With GGA-PBEsol, we obtain for Mg2Nb2Ti (I4/mmm) (on the lattice of Mg2Hf2Ti) an average DOS within approximately ±0.2 eV of the Fermi level of 1.343 states/eV per atom. With WC, we obtain for CoNi2Ga (P4/mmm, tetragonal) an average DOS within approximately ±0.2 eV of the Fermi level of 1.168 states/eV per atom, a mean Fermi speed of 1.903 10⁵ m/s, a spin polarisation in the vicinity of the Fermi level of -76.08 % and a maximum local spin moment of 1.335 μ_B. Calculations on InGa2N2As (P3m1) (+3.6% biaxial strain in the (10-10) plane, other dimensions held) with GGA-PBEsol yield an average DOS within approximately ±0.2 eV of the Fermi level of 0.120 states/eV per atom, a strain energy Es of 30.45 meV atom⁻¹ and a ⟨σ∥⟩ (tension positive) of 7.692 GPa. Calculations on Hf4GaC2Se (P-6m2) with AM05 yield an average DOS within approximately ±0.2 eV of the Fermi level of 0.210 states/eV per atom.